DFT results

According to HSE06 on r²SCAN geometries, an O atom (neighbours Zn at 2.04 Å (which has 4 O), In at 2.17 Å (5 O), In at 2.22 Å (5 O), In at 2.30 Å (4 O); 2.48 Å from the defect) at an O vacancy (charge +1; the missing O was bonded to 3 In; nearest metals In at 2.1 Å, In at 2.3 Å, In at 2.4 Å, Ga at 3.6 Å and Zn at 3.7 Å) in amorphous InGaZnO4 of low density (5.53 g/cm³) (remark: a learned potential made the glass; this form is never the stable one in HSE06) has a l = 0 component of the spin population in the atom's PAW augmentation sphere of 0.012 electrons and an α minus β p-electron population in the atom's PAW sphere of 0.061 electrons.